formula & system & functional & remark & Co 2p3/2 BE (vs. EF, one-point calibration to experiment) [eV] \\
\hline
clean Co(0001) surface & surface Co atom (bonded to 9 Co, and to P of the adsorbate; level with the adsorbate-free surface's top heavy atom; one of 3 alike) beside reacted PCl3 (split into P (on Co) and 3 × Cl (on Co)), surface coverage 1.19 nm⁻² & RPBE ΔSCF on r²SCAN+rVV10 geometries & its lab check passed, but had no case like this; its calibration, in a metal, may not carry over; other products may be lower; about the mean of a spin-split line & 778.23 \\